N on O's site next to W on In's site in InGaZnO4 [P2/m] (Ga and Zn ordered in rows, charge +2, Cs symmetry) was studied in RPBE at r2SCAN's lattice, where its N–W bond length at the defect equals 1.819 Å.